{"formula": "diamond cubic Si", "sg": "Fd-3m", "case": "interstitial Cd, charge +1, spin 1/2, about Td symmetry, nucleus: Cd with 10 Si at 2.53 to 2.80 Å, part of the defect and with the most spin", "xc": "PBEsol on HSE06 geometries", "remark": "this charge is never the stable one; probably depends on the cell's size; the isotropic part lacks core polarization", "A_iso(¹¹¹Cd) [MHz]": -3056, "b(¹¹¹Cd) [A∥ = a + 2b] [MHz]": 0.00}